- NaHoGeO4 [Pnma]: r²SCAN strongest infrared line 649 cm-1, strongest infrared line's intensity 543 km/mol, total infrared intensity 3957 km/mol, highest polar longitudinal frequency 859 cm-1
- Ba3BP3O12 [Ibca, #73]: r²SCAN strongest infrared line 1109 cm-1, strongest infrared line's intensity 1940 km/mol, total infrared intensity 12894 km/mol, highest polar longitudinal frequency 1191 cm-1
- AlGeSe [R-3m]: r²SCAN+rVV10 and r²SCAN strongest infrared line 286 cm-1, strongest infrared line's intensity 514 km/mol, total infrared intensity 615 km/mol, highest polar longitudinal frequency 416 cm-1
- Mg2Ba2Sb3 [C2/m, #12]: r²SCAN+rVV10 and r²SCAN strongest infrared line 209 cm-1, strongest infrared line's intensity 304 km/mol, total infrared intensity 1599 km/mol, highest polar longitudinal frequency 263 cm-1
- AlCa3Sb3 [Pnma, #62]: r²SCAN+rVV10 and r²SCAN strongest infrared line 187 cm-1, strongest infrared line's intensity 511 km/mol, total infrared intensity 2338 km/mol, highest polar longitudinal frequency 305 cm-1
- europium dihydride (EuH2) [Pnma, #62]: r²SCAN and HSE06 strongest infrared line 601 cm-1, strongest infrared line's intensity 1393 km/mol, total infrared intensity 5412 km/mol, highest polar longitudinal frequency 1129 cm-1
- hafnium(IV) chloride (HfCl4) [P2/c, #13]: r²SCAN+rVV10 and r²SCAN strongest infrared line 266 cm-1, strongest infrared line's intensity 184 km/mol, total infrared intensity 771 km/mol, highest polar longitudinal frequency 399 cm-1
- AlPdLiF6 [P-31c, #163]: r²SCAN and HSE06 strongest infrared line 577 cm-1, strongest infrared line's intensity 790 km/mol, total infrared intensity 3038 km/mol, highest polar longitudinal frequency 712 cm-1
- TaZnO3F [P-1, #2]: r²SCAN strongest infrared line 570 cm-1, strongest infrared line's intensity 1310 km/mol, total infrared intensity 4859 km/mol, highest polar longitudinal frequency 1015 cm-1
- Nd4S3Br6 [C2/c, #15]: r²SCAN+rVV10 and r²SCAN strongest infrared line 238 cm-1, strongest infrared line's intensity 970 km/mol, total infrared intensity 3595 km/mol, highest polar longitudinal frequency 333 cm-1
- CrAg3F6 [R-3c, #167]: r²SCAN+U and HSE06 strongest infrared line 498 cm-1, strongest infrared line's intensity 677 km/mol, total infrared intensity 2326 km/mol, highest polar longitudinal frequency 582 cm-1
- AlMnF5 [C2/c, #15]: r²SCAN+U and HSE06 strongest infrared line 653 cm-1, strongest infrared line's intensity 598 km/mol, total infrared intensity 2275 km/mol, highest polar longitudinal frequency 792 cm-1